Computed values

r2SCAN+rVV10 predicts that the Pnma CaZrO3(010)/P-6m2 WC(10-10) interface (remark: it rests on a soft mode; this method missed its lab check) has an out-of-plane static dielectric constant of the film of 47.5.
r2SCAN+rVV10 predicts that the Pbca HfO2(010)/Im-3m Ta(100) interface (remark: this method missed its lab check) has an out-of-plane static dielectric constant of the film of 22.6.
r2SCAN+rVV10 gives the P-1 HfZrO4(110)/Fm-3m Au(100) interface (remark: this method missed its lab check) an out-of-plane static dielectric constant of the film of 19.7.
r2SCAN+rVV10 predicts that the Pnma YF3(010)/Fm-3m Cu(110) interface (remark: this method missed its lab check) has an out-of-plane static dielectric constant of the film of 8.95.
r2SCAN+rVV10 gives the Cm ScAl3N4(010)/P63/mmc Ti(10-11) interface, which rearranged (remark: this method missed its lab check) an out-of-plane static dielectric constant of the film of 9.16.
r2SCAN+rVV10 gives the R-3m YOF(0001)/1L MoS2 interface (remark: this method missed its lab check) an out-of-plane static dielectric constant of the film of 11.3.
r2SCAN+rVV10 gives the Fm-3m BaF2(111)/Fm-3m Ir(110) interface (remark: this method missed its lab check) an out-of-plane static dielectric constant of the film of 7.40.
r2SCAN+rVV10 predicts that the P3121 GeO2(10-10)/Fm-3m Ag(111) interface (remark: this method missed its lab check) has an out-of-plane static dielectric constant of the film of 6.40.
r2SCAN+rVV10 predicts that the Fm-3m MgO(100)/Fm-3m VN(100) interface (remark: this method missed its lab check) has an out-of-plane static dielectric constant of the film of 9.81.
r2SCAN+rVV10 predicts that GeO2 on Ge(001) (remark: not checked against measurements) has an out-of-plane static dielectric constant of the film of 4.81.
r2SCAN+rVV10 gives Pca21 HfO2(210) on I41/amd Mo2N(101), which rearranged (remark: this method missed its lab check) an out-of-plane static dielectric constant of the film of 19.6.
r2SCAN+rVV10 predicts that the Pmc21 ScAlN2(010)/Fm-3m Rh(100) interface (remark: this method missed its lab check) has an out-of-plane static dielectric constant of the film of 9.85.
r2SCAN+rVV10 gives the I-42d SiO2(100)/1L WSe2 interface (remark: this method missed its lab check) an out-of-plane static dielectric constant of the film of 3.81.
r2SCAN+rVV10 predicts that the Pnma LaScO3(100)/Im-3m Fe(110) interface (remark: this method missed its lab check) has an out-of-plane static dielectric constant of the film of 28.0.
r2SCAN+rVV10 gives the Fm-3m BaF2(111)/Fm-3m ZrN(100) interface (remark: this method missed its lab check) an out-of-plane static dielectric constant of the film of 7.49.
r2SCAN+rVV10 predicts that the P42/mnm MgF2(100)/P-6m2 WC(10-10) interface (remark: this method missed its lab check) has an out-of-plane static dielectric constant of the film of 5.37.
r2SCAN+rVV10 predicts that the Pnma CaZrO3(100)/Fm-3m Rh(100) interface (remark: this method missed its lab check) has an out-of-plane static dielectric constant of the film of 27.9.
r2SCAN+rVV10 gives the P-3m1 La2O3(0001)/1L MoTe2 interface (remark: this method missed its lab check) an out-of-plane static dielectric constant of the film of 25.1.
r2SCAN+rVV10 predicts that the P41212 SiO2(101)/P4/mmm TiAl(101) interface (remark: this method missed its lab check) has an out-of-plane static dielectric constant of the film of 4.07.
r2SCAN+rVV10 predicts that the R-3m YOF(01-12)/Im-3m W(111) interface (remark: this method missed its lab check) has an out-of-plane static dielectric constant of the film of 12.0.
r2SCAN+rVV10 gives the P63mc AlN(11-20)/Im-3m Nb(100) interface (remark: this method missed its lab check) an out-of-plane static dielectric constant of the film of 7.86.
r2SCAN+rVV10 predicts that the C2/c Ta2O5(100)/P63mc MoN(11-20) interface (remark: this method missed its lab check) has an out-of-plane static dielectric constant of the film of 28.0.
r2SCAN+rVV10 gives the Cmc21 Si2N2O(110)/Im-3m W(100) interface (remark: this method missed its lab check) an out-of-plane static dielectric constant of the film of 5.94.
r2SCAN+rVV10 predicts that the Fm-3m MgO(100)/Fm-3m Cu(111) interface (remark: this method missed its lab check) has an out-of-plane static dielectric constant of the film of 9.81.
r2SCAN+rVV10 gives the P21 HfZrO4(10-2)/Fm-3m Pt(111) interface (remark: this method missed its lab check) an out-of-plane static dielectric constant of the film of 20.8.
r2SCAN+rVV10 gives the P3221 SiO2(10-10)/Fm-3m Ir(111) interface (remark: this method missed its lab check) an out-of-plane static dielectric constant of the film of 4.60.
r2SCAN+rVV10 predicts that the Pnma SrHfO3(010)/Pm-3m RuAl(100) interface (remark: this method missed its lab check) has an out-of-plane static dielectric constant of the film of 28.5.
r2SCAN+rVV10 gives the Fm-3m SrF2(111)/P63/mmc Co(0001) interface (remark: this method missed its lab check) an out-of-plane static dielectric constant of the film of 6.39.